Mg3Lu2ScN3O3 [C2/m] by HSE06 → density 6.732 g/cm³, mean distance to the nearest neighbour 2.198 Å, lattice constant a 9.940 Å, lattice constant b 4.562 Å, lattice constant c 6.344 Å, β of the conventional cell 107.0 °
ZnHg3S4 [P63mc] by r2SCAN → density 6.789 g/cm³, mean distance to the nearest neighbour 2.423 Å, lattice constant a 8.174 Å, lattice constant c 6.724 Å, mean distance from Zn to its 4 nearest neighbours 2.345 Å, mean distance from Hg to its 4 nearest neighbours 2.568 Å
Mg-Pd-Ag compound MgPdAg6 [Fmmm] by r2SCAN → density 9.526 g/cm³, mean distance from Ag to its 12 nearest neighbours 2.888 Å
MgPb7S7Se [Cm] by r2SCAN → density 7.096 g/cm³, mean distance to the nearest neighbour 2.826 Å, lattice constant a 27.39 Å, lattice constant b 4.170 Å, lattice constant c 7.313 Å, β of the conventional cell 94.75 °
Ba2LiAg3In3Ge [P-4m2] by r2SCAN → density 6.466 g/cm³, mean distance to the nearest neighbour 2.956 Å, lattice constant a 4.845 Å, lattice constant c 11.18 Å, mean distance from In to its 4 nearest neighbours 2.785 Å, mean distance from Ge to its 4 nearest neighbours 2.805 Å
Yb6O6SeS2 [P-31m] by HSE06 → density 9.102 g/cm³, mean distance to the nearest neighbour 2.325 Å, lattice constant a 6.418 Å, lattice constant c 6.532 Å, mean distance from Se to its 6 nearest neighbours 2.859 Å, mean distance from S to its 6 nearest neighbours 2.840 Å
Al2As3Ga3InSb3 [P1] by PBEsol → density 5.032 g/cm³, mean distance to the nearest neighbour 2.538 Å, lattice constant a 5.958 Å, lattice constant b 7.316 Å, lattice constant c 8.462 Å, mean distance from In to its 4 nearest neighbours 2.703 Å
Zr3Ta3Ir2 [R32] by r2SCAN → density 13.64 g/cm³, mean distance to the nearest neighbour 2.698 Å, lattice constant a 7.466 Å, lattice constant c 9.086 Å, mean distance from Zr to its 14 nearest neighbours 3.066 Å, mean distance from Ta to its 14 nearest neighbours 3.056 Å
Mn-Fe-Au-Pd compound MnFeAu4Pd3 [Cm] by r2SCAN → density 14.21 g/cm³, mean distance to the nearest neighbour 2.755 Å, lattice constant a 8.993 Å, lattice constant b 3.969 Å, lattice constant c 8.436 Å, β of the conventional cell 109.0 °
Pd-Ag-Au compound Pd16AgAu [C2/m] by r2SCAN → density 12.16 g/cm³, mean distance to the nearest neighbour 2.764 Å, lattice constant a 9.222 Å, lattice constant b 8.332 Å, lattice constant c 7.897 Å, β of the conventional cell 115.4 °
Pt-Cu-Ni-Al compound Pt6Cu3NiAl6 [I4mm] by r2SCAN → density 11.64 g/cm³, mean distance to the nearest neighbour 2.522 Å, lattice constant a 5.549 Å, lattice constant c 14.66 Å, mean distance from Cu to its 12 nearest neighbours 2.729 Å, mean distance from Ni to its 12 nearest neighbours 2.714 Å
titanium vanadium nitride (Ti3VN4) [Pm-3m] by r2SCAN → density 5.517 g/cm³, mean distance to the nearest neighbour 2.112 Å, lattice constant a 4.225 Å, mean distance from Ti to its 6 nearest neighbours 2.112 Å, mean distance from V to its 6 nearest neighbours 2.112 Å